Computed values

| Compound | Space group | System | Functional | Remark | Result |
|---|---|---|---|---|---|
| 4H-silicon carbide | P63mc, hexagonal | substitutional B on the C site, most stable geometry for each charge state | HSE | not checked against measurements | relaxation volume ΔV_rel of the 0 charge state 4.8 Å3; rate of change of formation energy with (001) in-plane biaxial tensile strain at charge 0 -87 meV/%; rate of change of the formation energy with uniaxial-stress tensile strain along [100], q = 0, lowest value over orientations -74 meV/%; rate of change of the formation energy with uniaxial-stress tensile strain along [100], q = 0, highest value over orientations 19 meV/% |
| ferroelectric orthorhombic hafnium oxide | - | Al–H complex (Al_Hf–H_i), most stable geometry for each charge state | r²SCAN | not checked against measurements | relaxation volume of the defect with charge -2, electron chemical potential at the VBM 1.9 Å3; relaxation volume in charge state -2 with the Fermi level at the conduction band minimum -1.6 Å3; ∂E^f/∂ε_biax, (001) plane, tensile ε > 0, q = -2, EF = VBM 29 meV/%; dE_f/dε (uniaxial stress ∥ [100], tensile ε > 0, q = -2, EF = E_VBM) 1 meV/% |